DFT results

Q: What does PBEsol ΔSCF on r²SCAN+rVV10 geometries give for a surface Hf atom (bonded to 5 O, and to 3 F of the adsorbate; 1.1 Å below the adsorbate-free surface's top heavy atom) beside intact adsorbed WF6 on clean monoclinic HfO2(001) surface (adsorbed at a surface density of 0.95 × 10¹⁴ per cm²) (remark: its lab check passed, but had no case like this; the surface is metastable, as it has a lower form; at best metastable, as a reacted form is lower; a bond of the surface opens; less sure for a transition metal in a compound)?
A: The core-level Hf 4f7/2 binding-energy shift (relative to the substrate's own line) is 0.57 eV.